crystal & symmetry & case & lab value & theory & remark & result \\
\hline
TiAl₃ & - & (111) film, thickness ~9 Å, Pt replacing the outermost Al atoms & - & DFT-PBEsol & - & density of states within about 0.2 eV of the Fermi level 0.704 states/eV per atom \\
La₂SnO₅ & #55 & - & - & DFT-PBEsol & - & shear modulus (Hill average) 67.93 GPa; Young's modulus (Hill average) 178.4 GPa; Poisson's ratio (Hill average) 0.313; longitudinal speed of sound in a polycrystal 5.810 km/s; transverse speed of sound in a polycrystal 3.030 km/s; elastic Debye temperature 425.3 K \\
(110) NaCl-type LiI surface & - & slab thickness = 10.5 Å & LiI (Fm-3m): ionisation energy 7.3 eV (photoemission threshold) & DFT-r2SCAN & - & ionization energy 6.03 eV \\
Zr₄GaC & #124 & - & - & DFT (LDA) & - & volume 16.7 Å³ per atom \\
TaTi₄C₅ & #87 & F(C) (next to 2 Ta and 4 Ti), site fraction 1/15 & - & DFT-HSE06 & - & substitution energy -2.18 eV \\
SrNi₂Ga₂ & #67 & Co(Ni) (5-fold site), site fraction 1/12 & - & DFT-r2SCAN & - & lattice constant a 5.993 Å; lattice constant b 6.014 Å; lattice constant c 9.747 Å; mean distance from the doped site to its 5 nearest neighbours 2.434 Å; change in volume per atom -0.178 % \\
ScCo6Ge4Si2 & P6/mmm & (10-11) surface, 11.2 Å film & - & DFT-r2SCAN & - & surface energy 1.85 J/m² \\
Sr₂GeS₄ & #11 & Ca(Sr) (site 2 of 2), site fraction 1/8 & - & WC & doubtful: it includes the strain energy of another functional's geometry & substitution energy 0.52 eV \\